First-principles data

We ran hybrid DFT (HSE06) on vanadium-site Si in zircon-type GdO4V (on 1 of 6 sublattice sites) and found that its calculated widest gap in the density of states around E_F is 3.432 eV, its calculated gap between the highest occupied and lowest unoccupied levels is 0.960 eV, its net spin magnetization integrated over the cell is 41 μB and its highest spin magnetic moment among all atomic sites is 6.942 μB. We ran DFT (r2SCAN) on Ga-site Hg (5-fold site) in La-Zn-Ga-Al compound La2ZnGa3Al4 (space group P-4m2, No. 115) (on 1 of 12 sublattice sites) and found that its substitution energy is 0.0 eV. When Ag3C6CdKN6 (space group P312, No. 149) is calculated with HSEsol, the calculated widest gap in the density of states around E_F is 3.361 eV and the calculated gap between the highest occupied and lowest unoccupied levels is 3.361 eV. We ran DFT (PBEsol) on Ba2Co2LaO8Ta (space group P4/mmm, No. 123) and found that its electronic DOS in a window of about ±0.4 eV centered on the Fermi energy is 0.431 states/eV per atom, its degree of spin polarisation around E_F is -74.73 % and its highest spin magnetic moment among all atomic sites is 2.040 μB. When a neutral As vacancy (site 2 of 3) in Sr2Cu3NiAs4 (space group P-4m2) (30-atom cell) is calculated with DFT (PBEsol), the electronic DOS in a window of about ±0.4 eV centered on the Fermi energy is 0.464 states/eV per atom. When the (010) surface of AgMnBr3 (space group C2/m) (12.2 Å film) is calculated with DFT (PBEsol), the E_vac − E_VBM is 6.0 eV. When Pd-site Au (13-fold site) in Ba-Ca-Pd compound BaCa4Pd5 (space group P4/mmm, No. 123) (on 1 of 20 sublattice sites) is calculated with BEEF-vdW, the electronic DOS in a window of about ±0.4 eV centered on the Fermi energy is 0.338 states/eV per atom. We ran hybrid DFT (HSE06) on the (11-20) face of ClCsF6 (space group R-3, No. 148) (7.9 Å thick film) and found that its calculated minimum direct band gap is 4.936 eV. We ran DFT (r2SCAN) on a neutral Sc-on-Pd antisite (next to 3 Al, 6 Pd and 5 Sc) in Sc-Pd-Al compound Sc2Pd3Al (space group P-3m1, No. 164) (48-atom supercell, elemental reference states) and found that its formation enthalpy is 2.1 eV. We ran optB88-vdW on the (110) surface of Ag4TeSe5 (space group I4/m) (6.2 Å film) and found that its electronic DOS in a window of about ±0.2 eV centered on the Fermi energy is 0.623 states/eV per atom. When a neutral vacancy on the Ge sublattice in CaCo2GeSi (space group I4mm, No. 107) (25-atom simulation cell) is calculated with r2SCAN+SOC, the electronic DOS in a window of about ±0.4 eV centered on the Fermi energy is 0.588 states/eV per atom. When the (010) surface of CsAu2P (space group Cmcm) (7.2 Å film) is calculated with DFT (r2SCAN), the specific surface energy is 0.2 J/m². We ran r2SCAN+D3(BJ)+SOC on the (0001) face of francium arsenide Fr3As (space group P63/mmc, No. 194) (11.3 Å thick film) (remark: doubtful) and found that its work function is 1.6 eV. When the (010) face of hafnium titanium molybdenum nitride HfTiMo2N4 (space group C2/m, No. 12) (4.3 Å thick film) is calculated with HISS (remark: doubtful: it includes the strain energy of another functional's geometry), the specific surface energy is 2.6 J/m². When a two-dimensional (2D) nanosheet of BiGaSb2Se6 (space group Cm, No. 8) (2 monolayers) is calculated with hybrid DFT (HSE06), the calculated bandgap is 1.0 eV. When a two-dimensional (2D) nanosheet of Hf5S7Se3 (space group Cm, No. 8) (2 monolayers) is calculated with rVV10, the cleaving energy is 0.4 J/m².